| formula | symmetry | method | result |
|---|---|---|---|
| Ag2In2Te3Se | C2 | r²SCAN+rVV10 | m*_DOS (electrons) 0.068 mₑ; effective DOS N_c (T = 300 K) 4.4e+17 cm⁻³; splitting between the lowest and second-lowest conduction bands 1.75 eV; effective mass of holes 0.49 mₑ; DOS effective mass m*_DOS (holes) 0.59 mₑ; effective DOS N_v (T = 300 K) 1.1e+19 cm⁻³ |
| Ta2Ru3Rh3 | Pmmm | r2SCAN | calculated band gap with SOC 0.00 eV |
| YAgAu3 | P21/m | r2SCAN | interband part of Im ε(ω) at a photon energy of 3 eV 7.8; interband part of Im ε(ω) at a photon energy of 5 eV 7.3 |
| LaYCu4 | Immm | r2SCAN | shortest Cu–Cu distance 2.45 Å; closest Y–Cu contact distance 3.04 Å; closest La–Cu contact distance 3.05 Å |